Simulation summary

[DFT-PBEsol] PdPt₄Ni₃ (I4/mmm), under biaxial strain of +0.5% in the (110) plane: strain along the (110) plane normal = -0.437 %